Q: What does PBEsol give for the band of the O-H stretch of weakly hydrogen-bonded OH bonded to Si (the lower in wavenumber of 2 such; 3 modes per cell) at the reacting site before the step O-SiMe3* + BCl3 → O-BCl2* + SiMe3Cl (earlier: SiMe3(NMe2) binds at O-H and loses NMe2 as HNMe2) on hydroxylated α-cristobalite SiO2(101) (single silanols, 4.9 OH/nm²) (1.6 nm² cell)?
A: The ⟨d⟩ of the stretching bonds is 0.984 Å.

Q: What does PBEsol give for the band of the In-O stretch of OH bonded to Al and In (mixed with the skeletal bend at Al bonded to two C and two O; one mode per cell) at the reacting site after the step O-H* + AlMe3 → O-AlMe2* + CH4 on amorphous InGaZnO4 with 6.9 OH per nm² (1.2 nm² cell) (remark: one small patch, and a learned potential made the glass; the product may have lower forms)?
A: The ⟨d⟩ of the stretching bonds is 2.179 Å.

Task: estimate the r2SCAN+rVV10 result for the band of the C-C stretch of CH bonded to two C and Ru (mixed with the bend of CH bonded to two C and Ru; the 3rd highest in wavenumber of 3 such; one mode per cell) at the reacting site before the step C5H5* → C5H4* + H* (earlier: Cp is adsorbed alone) on clean Ru(0001) surface (1.0 nm² cell).
Answer: ⟨d⟩ of the stretching bonds 1.466 Å, bond-parallel Cartesian force constant k∥ between the two bonded atoms 21.6 eV/Å² and contribution of the assigned motion to the band 39 %

Task: estimate the rev-vdW-DF2 result for the band of the antisymmetric Ge-H stretch of GeH3 bonded to Ir (one mode per cell) at the reacting site after the step GeH4 → GeH3* + H* on clean Ir(111) surface (1.0 nm² cell) (remark: the product may have lower forms).
Answer: ⟨d⟩ of the stretching bonds 1.546 Å